| Compound | System | Functional | Remark | ΔBE(Si 2p) vs. the interior mean of defect-free Si [eV] |
|---|---|---|---|---|
| SiO₂/Si(001) stack (structure 3) | Si atom (bonded to 1 P at 2.30 Å and 3 Si at 2.36 to 2.41 Å; bonded to the added P; 2.1 Å into the Si from the interface) at a Si dangling bond (backed by three Si, a centre of the Pb family) with P in place of the Si (charge 0; 0.8 Å into the Si from the interface) in a stack | HSE06 ΔSCF | atoms' shifts narrowly missed their lab check; one small model of the interface; the frozen core made Si's shifts 12% too large in test molecules | 0.34 |